1. single manganese atom on the (110) face of copper: transition-state theory on PBEsol with r2SCAN+rVV10's prefactor (remark: the same calculation in r2SCAN+rVV10 missed its lab check on barriers) rate per path of hopping in the second easiest direction (25 °C) 4.2e-09 s⁻¹, rate per path of hopping in the second easiest direction (100 °C) 6.8e-05 s⁻¹, rate per path of hopping in the second easiest direction (250 °C) 4.3 s⁻¹, rate per path of hopping in the second easiest direction (400 °C) 2000 s⁻¹